DFT results

Tl<sub>2</sub>SrO<sub>2</sub> (P-3m1); r2SCAN meta-GGA; E<sub>f</sub>: -1.62 eV/atom
FeCoNi2 (P4/mmm); r2SCAN meta-GGA; E<sub>f</sub>: -0.10 eV/atom
AlTiTaO6 (P42nm); r2SCAN meta-GGA; E<sub>f</sub>: -3.22 eV/atom
SmHgW<sub>2</sub>O<sub>8</sub> (P-1); r²SCAN+rVV10; E<sub>f</sub>: -2.45 eV/atom
K<sub>3</sub>Ti<sub>3</sub>Bi<sub>5</sub>Te (P-6m2); r²SCAN+rVV10; E<sub>f</sub>: -0.52 eV/atom
Be<sub>5</sub>ZnAs<sub>2</sub>Se<sub>3</sub> (I-4m2); r²SCAN+rVV10; E<sub>f</sub>: -0.54 eV/atom
Hf<sub>2</sub>IrCuSn<sub>2</sub> (I-42d); HSE06 hybrid DFT; E<sub>f</sub>: -0.68 eV/atom
ceria (CeO<sub>2</sub>); r2SCAN meta-GGA; E<sub>f</sub>: -3.72 eV/atom; vs lab value: formation enthalpy -1083 kJ/mol, or -3.742 eV/atom (298.15 K)
LiGaGe<sub>2</sub>N<sub>4</sub> (I-42m); r²SCAN+rVV10; E<sub>f</sub>: -0.53 eV/atom
TlSbO<sub>2</sub> (P2/c); r2SCAN meta-GGA; E<sub>f</sub>: -1.19 eV/atom
MgNiO<sub>2</sub> (R-3m); r²SCAN+U+rVV10; E<sub>f</sub>: -2.14 eV/atom
Al<sub>4</sub>C<sub>3</sub> (P-3m1); r2SCAN meta-GGA; E<sub>f</sub>: -0.21 eV/atom; vs lab value: Al4C3 (R-3m): formation enthalpy -209 kJ/mol, or -0.309 eV/atom (298 K)